With r2SCAN, we obtain for amorphous SiO2 (densified) containing one interstitial Ga atom (+2 charge state, Fermi level at the middle of the gap, averaged over supercells using the most stable site in each) (remark: not checked against measurements; the glass is a bond-switching model) a heat of solution relative to bulk Ga of 3.63 eV and a solution energy relative to a free Ga atom of 0.79 eV.
With DD-RSH-CAM, we obtain for aluminum-site antimony in cubic ordered In0.25Al0.75P [P-43m] (ordered phase of the alloy) a nearest-neighbour Sb–P distance, charge state +2 of 2.49 angstrom, an off-center displacement of Sb (charge state +2) of 0.01 angstrom, a nearest-neighbour Sb–P distance, charge state 0 of 2.62 angstrom, an off-center displacement of Sb (charge state 0) of 0.14 angstrom, a nearest-neighbour Sb–P distance, charge state -1 of 2.57 angstrom and an off-center displacement of Sb (charge state -1) of 0.75 angstrom.